Calculations on MgPtSn(10-10) surface in P-62m, No. 189 (17.2 Å film) with PBEsol yield an E<sub>surf</sub> of 1.26 J/m2. With r²SCAN, we obtain for NaLi2AsO4 in Pmn21 a unit cell dimension a of 6.994 Å, a lattice parameter b of 5.179 Å and a c-axis lattice parameter of 5.026 Å. With rev-vdW-DF2, we obtain for Sn<sub>4</sub>Zn<sub>4</sub>Te<sub>3</sub>Se<sub>5</sub> in Cmm2, No. 35 a calculated energy gap of 0.00 eV. Calculations on a neutral nickel vacancy defect (Vac<sub>Ni</sub>) (8-fold site) in Sc<sub>2</sub>Ni<sub>3</sub>Sn<sub>2</sub> in R3m, No. 160 (28-atom cell) with LDA yield an electronic DOS in a window of about ±0.4 eV centered on the Fermi energy of 0.702 states/eV per atom. Calculations on the (001) surface of ScIrGa in Pnma (11.2 Å film) with r²SCAN yield an average nearest-neighbor distance ⟨d<sub>NN</sub>⟩ of 2.555 Å, a slab thickness between the outermost nuclei of 10.29 Å and a closest atom–atom distance of 2.421 Å. With BEEF-vdW, we obtain for a neutral nickel vacancy defect (Vac<sub>Ni</sub>) (next to 6 Ge, 3 Ni and 4 Pt) in Pt<sub>3</sub>Ni<sub>4</sub>Ge<sub>4</sub> in P3m1, No. 156 (33-atom cell, from the pure elements) (remark: doubtful: it includes the strain energy of another functional's geometry) a defect formation energy of 0.15 eV. With PBEsol, we obtain for In<sub>4</sub>Bi(010) surface in C2/m, No. 12 (9.4 Å film) an electronic DOS in a window of about ±0.2 eV centered on the Fermi energy of 0.511 states/eV per atom. With r²SCAN, we obtain for a (010) film of TiTaO4 (about 11 Å thick (on the ordered crystal's own axes), with Se for the outermost O) an electronic DOS in a window of about ±0.2 eV centered on the Fermi energy of 0.141 states/eV per atom, a spin polarization around the Fermi energy of 97.63 % and a largest on-site spin moment of 0.772 μ_B. Calculations on Fe<sub>2</sub>Ni<sub>3</sub>Al<sub>3</sub> in Amm2, No. 38 with PBEsol yield a bulk modulus of 177 GPa. Calculations on TiNbO<sub>4</sub>(110) surface in I4<sub>1</sub>md, No. 109 (9.4 Å film) with HISS yield a calculated smallest valence-to-conduction band gap at the same k-point of 1.507 eV. Calculations on La<sub>5</sub>As<sub>2</sub>P<sub>2</sub>Sb in C2/m, No. 12 with PBEsol yield an electronic DOS in a window of about ±0.4 eV centered on the Fermi energy of 0.223 states/eV per atom and a formation energy referenced to the C2/m phases of La<sub>5</sub>P<sub>4</sub>Sb and La<sub>5</sub>As<sub>4</sub>Sb of 2.489 meV/atom. Calculations on HfTaPd6 in P63/mmc with BLYP yield an electronic DOS in a window of about ±0.4 eV centered on the Fermi energy of 0.355 states/eV per atom. Calculations on Cd<sub>3</sub>ZnS<sub>2</sub>Se<sub>2</sub>(010) surface in Amm2, No. 38 (10.5 Å film) with HSE06 yield a calculated smallest valence-to-conduction band gap at the same k-point of 2.035 eV. With LDA, we obtain for Co<sub>3</sub>PdNi<sub>2</sub>(110) surface in P4/mmm, No. 123 (7.1 Å film) (remark: doubtful: it includes the strain energy of another functional's geometry) an E<sub>surf</sub> of 2.94 J/m2. With r2SCAN+rVV10, we obtain for an indium dopant on an iron site (In<sub>Fe</sub>) in L10 NiFe in P4/mmm, No. 123 (1 in 16) (remark: doubtful: it includes the strain energy of another functional's geometry) a ΔE<sub>sub</sub> of 0.73 eV. Calculations on NaLiS in P4/nmm, No. 129 with sX-LDA yield a calculated largest spacing between adjacent energy levels near the Fermi level of 3.522 eV and a calculated energy gap between occupied and unoccupied states of 3.522 eV. Calculations on TaRh<sub>6</sub>Pt<sub>5</sub> in Cmmm, No. 65 with HSE06 yield an electronic DOS in a window of about ±0.4 eV centered on the Fermi energy of 0.725 states/eV per atom. With r2SCAN+D3(BJ)-ATM, we obtain for a neutral oxygen vacancy defect (Vac<sub>O</sub>) (site 3 of 3) in AlZrTaO<sub>6</sub> in P4<sub>2</sub>nm, No. 102 (36-atom cell, from the pure elements) (remark: doubtful: it includes the strain energy of another functional's geometry) a defect formation energy of 7.15 eV. With PBEsol, we obtain for MgPt<sub>4</sub>Ni<sub>4</sub> in I4/mmm, No. 139 a formation energy from the elements of -0.18 eV/atom. With PBEsol, we obtain for monoclinic WCoPb2O6 in C2/m, monoclinic (remark: not the ground state) an electronic DOS in a window of about ±0.4 eV centered on the Fermi energy of 0.337 states/eV per atom, a spin polarization around the Fermi energy of -93.95 % and a largest on-site spin moment of 2.572 μ_B. With BLYP, we obtain for the (101) surface of IrCoGe4 in P4/mmm (6.6 Å film) an electronic DOS in a window of about ±0.2 eV centered on the Fermi energy of 0.547 states/eV per atom. With GAM, we obtain for MgI<sub>2</sub> (magnesium iodide) in P3m1, No. 156 an electron effective mass of 0.55 m_e. With LDA, we obtain for neutral interstitial germanium (Ge<sub>i</sub>) in La<sub>5</sub>Ge<sub>2</sub>Sb in Fmmm, No. 69 (32-atom cell) an electronic DOS in a window of about ±0.4 eV centered on the Fermi energy of 0.955 states/eV per atom. With PBEsol, we obtain for Rb<sub>2</sub>TeBr<sub>4</sub>I<sub>2</sub>(101) surface in I4/m, No. 87 (19.1 Å film) a calculated smallest valence-to-conduction band gap at the same k-point of 1.756 eV. With r²SCAN, we obtain for VPd<sub>2</sub>Cu(110) surface in P4/mmm, No. 123 (3.8 Å film) an electronic DOS in a window of about ±0.2 eV centered on the Fermi energy of 0.663 states/eV per atom, a spin polarization around the Fermi energy of 44.99 % and a largest on-site spin moment of 2.153 μ_B. Calculations on a neutral N interstitial in RhPt4Al5 in P4/m (30-atom cell) with SOGGA yield an electronic DOS in a window of about ±0.4 eV centered on the Fermi energy of 0.295 states/eV per atom. With r²SCAN, we obtain for the (010) surface of Ni5Ge in Cmmm (10.4 Å film) an average nearest-neighbor distance ⟨d<sub>NN</sub>⟩ of 2.435 Å, a slab thickness between the outermost nuclei of 8.556 Å and a closest atom–atom distance of 2.408 Å. Calculations on HfZrTi<sub>2</sub>As<sub>2</sub> in I4mm, No. 107 with HSE06 yield a calculated energy gap of 0.00 eV. With optB86b-vdW, we obtain for the (100) surface of Sc2Cu2In in P4/mbm (14.3 Å film) a WF of 3.60 eV. Calculations on Nb<sub>4</sub>InC<sub>2</sub>Bi in P-6m2, No. 187 with PBEsol yield an electronic DOS in a window of about ±0.2 eV centered on the Fermi energy of 0.473 states/eV per atom, a G<sub>H</sub> of 72.46 GPa, a Young's modulus (Voigt–Reuss–Hill average) of 189.8 GPa, a C<sub>11</sub> of 266.9 GPa, a C<sub>12</sub> of 108.9 GPa and a C<sub>13</sub> of 128.7 GPa. Calculations on the (100) surface of Cd2Zn3S5 in C2 (4.4 Å film) with HSE06 yield an electron affinity (EA) of 4.25 eV. Calculations on neutral interstitial cadmium (Cd<sub>i</sub>) in BaCdOSe in P6<sub>3</sub>mc, No. 186 (32-atom cell, from the pure elements) with r²SCAN yield a defect formation energy of 2.65 eV.